Calculated properties

formula, symmetry, theory, r²SCAN bandgap excluding SOC [eV]
I1 Ir1 Se1, C2/m, r²SCAN, 0.97
KAgAu2F8, I-4, r²SCAN, 1.76